compound  symmetry  case  method  remark  result
Na2HfSi2O7  P-1  F on O's site, site 2i at 0.39 0.37 0.66, in the growth that favours it most  r²SCAN with HSE06 band edges  -  formation energy with Fermi level in mid gap 0.08 eV
Y2CrO6  C2/c  (110) surface, ending in O (out of 4 O) over O, Cr, O, 3 O (out of 4 O) and Y, from the bulk band edges  hybrid DFT (HSE06)  -  electron affinity 5.7 eV
Cu2O  Pn-3m  N on O's site next to N on O's site  hybrid DFT (HSE06)  shallow levels aren't counted  highest stable charge 1 e; lowest stable charge -2 e
orthorhombic Ag2SeSnTe2  Cmc21  (100) surface, terminated by Te over Ag, from the bulk band edges  hybrid DFT (HSE06)  -  ionization energy 5.3 eV
BN  F-43m  Cr migration by the interstitial mechanism, zinc-blende, charge +2, unpaired electrons: 2  DFT (r2SCAN)  -  migration barrier (in all three dimensions) 2.30 eV
Zn3BeS4  I-42m  interstitial Zn  r²SCAN with HSE06 band edges  further charges may be stable  transition level above valence band (+2/+1) 2.64 eV; transition level below conduction band (+2/+1) 1.36 eV; transition level above valence band (+1/0) 2.65 eV; transition level below conduction band (+1/0) 1.35 eV; transition level above valence band (0/-2) 3.48 eV; transition level below conduction band (0/-2) 0.52 eV
Sn0.242Zr0.758Se2  P-3m1  random alloy  r²SCAN+rVV10  -  mixing energy 32.8 meV/atom; interaction parameter 0.536 eV per shared site; density 5.45 g/cm³; volume above Vegard's law 0.8 %
cubic Ge2In2O7  Fd-3m  tin replacing indium (Sn(In)), Δμ at the growth limit of lowest defect ΔHf  r²SCAN with HSE06 band edges  further charges may be stable  formation energy with Fermi level at valence band top (charge +1) -2.03 eV; formation energy with Fermi level at valence band top (charge -1) 4.89 eV
rhombohedral AsO12Y6  R-3  (21-31) surface, terminated by O over O and 2 O  DFT (r2SCAN)  -  outer atoms move out from slab middle (O) -0.24 Å
tetragonal Al2CaTe4  P4/nbm  -  r²SCAN+rVV10 with HSE06 band edges  -  p type limit above valence band 0.21 eV; n type limit below conduction band 0.32 eV
tetragonal As2CuGa3Te2  P-4m2  magnesium replacing copper (Mg(Cu))  r²SCAN+rVV10 with HSE06 band edges  -  transition level above valence band (+1/0) 0.92 eV; transition level below conduction band (+1/0) 0.01 eV
triclinic ordered Ga1.75Al0.25O3  P-1  gallium monovacancy (V(Ga)), 2i position, fractional coordinates 0.09, 0.09, 0.7  r²SCAN with HSE06 band edges  -  zero phonon line (electron capture at charge -2) 2.07 eV; relaxation energy (electron capture at charge -2) 1.25 eV; mean phonon energy (electron capture at charge -2) 57 meV; lower bound on the Huang Rhys factor (electron capture at charge -2) 22.1; classical barrier to nonradiative capture (electron capture at charge -2) 0.14 eV; emission peak if radiative (electron capture at charge -2) 0.82 eV
monoclinic C12H6Li2O4  P21/c  nitrogen replacing oxygen (N(O)), 4e site (0.08, 0.04, 0.69)  r²SCAN+rVV10 with HSE06 band edges  -  emission width at 300 K (hole capture at charge -1) 0.60 eV
Si  -  complex of a gallium substitutional and a boron substitutional (Ga(Si)–B(Si))  DFT (r2SCAN)  -  lowest energy found relative to the nearest pair (charge -2, 3.85 Å apart) -0.13 eV; lowest energy found relative to the nearest pair (charge -2, 4.52 Å apart) -0.15 eV; lowest energy found relative to the nearest pair (charge -2, 5.45 Å apart) -0.20 eV
bixbyite O3Sc2  -  migration of the tin interstitial, charge state +4  hybrid DFT (HSE06)  -  migration barrier (in all three dimensions) 2.49 eV
L12 Al3Ti  -  dilute In solute  DFT (r2SCAN)  it replaces Al  heat of solution at saturation 0.63 eV; change of volume 7.1 Å³ per solute atom
GaCrSnO6  P42nm  -  DFT (r2SCAN)  -  formation energy -1.8 eV/atom
tetragonal Ag2CaF12  P-4m2  -  r²SCAN+rVV10  -  exfoliation energy 10.5 meV/Å²; exfoliation energy 25 meV/atom; layer ionisation energy 10.81 eV; layer electron affinity 9.15 eV; layer thickness between outermost nuclei 7.18 Å
cubic ordered ZnSe0.25S0.75  P-43m  sulfur self-interstitial (S(i)), Δμ at the growth limit of lowest defect ΔHf  r²SCAN with HSE06 band edges  -  formation energy with Fermi level at valence band top (charge +3) 2.73 eV; formation energy with Fermi level at valence band top (charge +2) 1.82 eV; formation energy with Fermi level at valence band top (charge +1) 1.77 eV; formation energy with Fermi level at valence band top (charge 0) 2.26 eV; formation energy with Fermi level at valence band top (charge -1) 5.67 eV; formation energy with Fermi level at valence band top (charge -2) 7.83 eV
cubic perovskite CrO3Sr  -  (211) surface, terminated by half a plane of O over SrCrO  DFT (r2SCAN)  -  surface energy 0.8 J/m2
Li2Pt(IO3)6  P3  Pt vacancy  r²SCAN with HSE06 band edges  -  unpaired electrons (charge +3) 1; unpaired electrons (charge 0) 2; unpaired electrons (charge -1) 1; unpaired electrons (charge -2) 0.00; unpaired electrons (charge -4) 0.00
monoclinic ordered Sn0.5Ge0.5Te  Pm  tin vacancy hopping, ion charge: 2, path: the easiest  r²SCAN+rVV10 on a learned potential's paths  -  migration barrier 1.64 eV
monoclinic Al2Cu3GaSe6  C2  silicon replacing aluminum (Si(Al)), 2a site at (0, 0.5, 0)  r²SCAN with HSE06 band edges  further charges may be stable  zero phonon line (hole capture at charge -1) 1.66 eV; relaxation energy (hole capture at charge -1) 0.61 eV; emission peak if radiative (hole capture at charge -1) 1.05 eV; emission width at 300 K (hole capture at charge -1) 0.42 eV
monoclinic IrO9V3  C2/c  (100) surface, terminated by half a plane of Ir over O, from the bulk band edges  hybrid DFT (HSE06)  -  electron affinity 5.6 eV
tetragonal BaGe2Mn2  I4/mmm  (103) surface, terminated by Mn over Ge  DFT (r2SCAN)  -  surface energy 0.8 J/m2
Ga7AlP8  F-43m  Mg on Al's site  DD-RSH-CAM  -  transition level above valence band (0/-1) 0.07 eV; transition level below conduction band (0/-1) 2.27 eV
hexagonal Cr6P4U  P-6m2  -  DFT (r2SCAN)  -  formation energy -0.6 eV/atom
orthorhombic Ag2BaGeSe4  I222  antimony replacing germanium (Sb(Ge)), Δμ at the growth limit of lowest defect ΔHf  r²SCAN+rVV10 with HSE06 band edges  -  formation energy with Fermi level in mid gap 0.69 eV
Zn4V2O9  P21  Mn on Zn's site, site 2a at 0.28 0.7 0.39  r²SCAN with HSE06 band edges  -  emission width at 300 K (hole capture at charge 0) 0.60 eV
orthorhombic In5Mg6Sn  Immm  (011) surface, terminated by half a plane of Sn over Mg  DFT (r2SCAN)  -  outer atoms move out from slab middle (Sn) -0.23 Å
tetragonal ordered Mg0.5Cd0.5SiAs2  I-4  (001) surface, terminated by half a plane of CdSi over 2 As, from the bulk band edges  hybrid DFT (HSE06)  -  electron affinity 3.2 eV
rhombohedral ordered Sr0.5Ca0.5Te0.5Se0.5  R3m  nitrogen replacing selenium (N(Se))  r²SCAN+rVV10 with HSE06 band edges  further charges may be stable  unpaired electrons (charge 0) 1; unpaired electrons (charge -1) 0.00